Simulation summary

Q: What does PBE give for ZrNbCN (Pmmm) (3 + 3 superlattice)?
A: The mean distance from C to its 6 nearest neighbours is 2.269 Å.